DFT results

Within HSE06, interstitial C close to the interfaces between SiO₂ and both polar basal faces of 4H-SiC (model 3) (0.9 Å into the amorphous SiO2 from interface 1, the Si face, (0001), of 4H-SiC against SiO2, bonded to 1 C + 1 H at charge +2, bonded to 1 C + 1 H + 1 Si at charge -2) (remark: one site in one model; one charge is only metastable; the defect moves or rebonds away from this site; this method missed its lab check; includes rebonding) is found to have a vertical level above valence band of 4H-SiC (charge -1 to 0) of 2.15 eV, a relaxation energy after the vertical transition (charge -1 to 0) of 1.31 eV and a mass-weighted displacement ΔQ between the charge states (0/-1) of 5.3 amu^½ Å.
substitutional C on the Si site near the Al₂O₃/4H-SiC(0001) interface (0.6 Å from the Al₂O₃/4H-SiC(000-1) interface (C face, interface 2), on the SiC side, site bonded to 4 C) was studied in HSE06 (remark: one site in one model; includes a wider rearrangement of the stack; this method missed its lab check), where its vertical level above valence band of 4H-SiC (charge +2 to +1) equals 2.28 eV, its relaxation energy after the vertical transition (charge +2 to +1) equals 0.72 eV, its vertical level above valence band of 4H-SiC (charge +1 to +2) equals 0.51 eV, its relaxation energy after the vertical transition (charge +1 to +2) equals 1.04 eV and its mass-weighted displacement ΔQ between the charge states (+2/+1) equals 1.9 amu^½ Å.